DFT results

Compound; Space group; Case; Functional; Shear modulus [GPa]; Young's modulus [GPa]; measured
Li5AuAs2; P63/mmc; -; r2SCAN meta-GGA; 19; 49; -
Cr3Ni; Pm-3m, No. 221; NM calculation; r2SCAN meta-GGA; 76; 208; -
Nb3RhS6; P6322, No. 182; -; r2SCAN meta-GGA; 74; 179; -
anti-CdI2-type CW2; -; -; r2SCAN meta-GGA; 164; 423; CW2 (Fe2N type): Young's modulus 421 GPa
Ga2Ni2Y; I4/mmm, No. 139; -; r2SCAN meta-GGA; 41; 109; -
AgZnVO4; Cc; -; r2SCAN meta-GGA; 10.2; 29; -
AlNiZr; P-62m, No. 189; -; r2SCAN meta-GGA; 78; 199; -
AlF4Rb; I4/mcm, No. 140; -; r2SCAN+rVV10; 28; 72; -
INSr2; R-3m, No. 166; -; r2SCAN meta-GGA; 28; 70; -
MnPtRhZn; P4mm, No. 99; -; r2SCAN meta-GGA; 58; 158; -
Gd2Re2I; P63/mmc; -; r2SCAN+rVV10; 40.1; 102; -
Ba3Lu4O9; R3, No. 146; -; r2SCAN meta-GGA; 58; 149; -